DFT results

Crystal	Space group	observed	Theory	Result
SnTi<sub>9</sub>O<sub>20</sub>	C2/m	-	DFT-HSE06	computed E<sub>g</sub>^SOC 3.51 eV; density ρ 4.58 g/cm3; E<sub>compound</sub> − E<sub>competing</sub> phases 38 meV atom⁻¹
defect chalcopyrite manganese thiogallate	-	MnGa2S4 (α, C2/c): density 3.6 g/cm³ (X-ray density)	DFT-r2SCAN	density ρ 3.50 g/cm3; E<sub>compound</sub> − E<sub>competing</sub> phases -17 meV atom⁻¹; cohesion energy 3.87 eV/atom